First-principles data

r²SCAN+rVV10 run on compacted SiO2 glass, one HCl molecule, at rest in the deepest energy well of a single cell, centered 2.38 Å from the closest atom of the undisturbed matrix, with a closest contact of 1.89 Å between H and O (remark: the glass is a bond-switching model; for the intact gas, which may also react with the glass) finished: harmonic wavenumber ν̃ of the highest-frequency guest mode in a rigid glass matrix = 2700 cm⁻¹, harmonic wavenumber ν̃ of the 2nd highest guest mode in a rigid glass matrix = 500 cm⁻¹, guest harm. vib. freq. (3rd highest, glass fixed) = 380 cm⁻¹, 4th highest guest harmonic frequency in the frozen-host approximation = 230 cm⁻¹, 5th highest guest harmonic frequency in the frozen-host approximation = 110 cm⁻¹, 6th highest guest harmonic frequency in the frozen-host approximation = 100 cm⁻¹